First-principles data

CoCu3 (Cmcm), (001) surface, 7.0 Å film by DFT-PBE (remark: doubtful: it includes the strain energy of another functional's geometry) → specific surface energy 2.02 J m⁻²
C$_{3}$Nb$_{2}$Ta(001) surface (I4/mmm, #139), film 20.2 angstroms in thickness by DFT-PBEsol (remark: doubtful: it includes the strain energy of another functional's geometry) → specific surface energy 1.77 J m⁻²
AuBi$_{2}$(111) surface (Fm$\bar{3}$m, #225), film 8.2 angstroms in thickness by MACE-MPA-0 (machine-learned potential) → specific surface energy 0.31 J m⁻²
CoAgAl (I4mm), (100) surface, 5.8 Å film by DFT-PBE → specific surface energy 1.63 J m⁻²
ZrTiN2 (R-3m), (10-10) surface, 5.3 Å film by RPBE (remark: doubtful: it includes the strain energy of another functional's geometry) → specific surface energy 2.51 J m⁻²
Co$_{6}$Ge$_{6}$Nb(10$\bar{1}$1) surface (P6/mmm, #191), film 3.7 angstroms in thickness by DFT-PBE (remark: doubtful: it includes the strain energy of another functional's geometry) → specific surface energy 1.69 J m⁻²
MgO$_{2}$Zn(010) surface (Cm, #8), film 8.2 angstroms in thickness by PET-OMat-S (machine-learned potential) → specific surface energy 1.13 J m⁻²
SnCdSeTe (R3m), (11-20) surface, 4.3 Å film by PET-OMat-S (machine-learned potential) → specific surface energy 0.07 J m⁻²
B20 AlPd(001) surface, film 7.4 angstroms in thickness by DFT-PBE → specific surface energy 1.36 J m⁻²
clausthalite (PbSe), (110)-oriented surface, film 8.6 angstroms in thickness by r2SCAN+SOC (remark: doubtful: it includes the strain energy of another functional's geometry) → specific surface energy 0.30 J m⁻²
GeSn(11$\bar{2}$0) surface (P6$_{3}$/mmc, #194), film 8.2 angstroms in thickness by PET-OMAD-S (machine-learned potential) → specific surface energy 0.64 J m⁻²
LaMn$_{2}$Si$_{2}$(101) surface (I4/mmm, #139), film 3.8 angstroms in thickness by DFT-PBE → specific surface energy 1.72 J m⁻²
wurtzite SZn(11$\bar{2}$0) surface, film 3.8 angstroms in thickness by DFT-PBE (remark: doubtful: it includes the strain energy of another functional's geometry) → specific surface energy 0.29 J m⁻²
Al$_{4}$As$_{5}$Ga(100) surface (Imm2, #44), film 8.0 angstroms in thickness by DFT (LDA) (remark: doubtful: it includes the strain energy of another functional's geometry) → specific surface energy 0.88 J m⁻²
RuCoGeSi (P21), (100) surface, 4.6 Å film by DFT-PBEsol → specific surface energy 1.88 J m⁻²
CoNiSi$_{4}$(11$\bar{2}$0) surface (R$\bar{3}$m, #166), film 3.8 angstroms in thickness by DFT-PBEsol → specific surface energy 1.73 J m⁻²